Simulation summary

Within r2SCAN meta-GGA, BiPt2La2 (P4/mbm, no. 127) is found to have an average volume per atom of 25.5 Å³/atom.
Within r2SCAN meta-GGA, Al2Cu2Se3S (C2, no. 5) is found to have a B_0 of 76 GPa.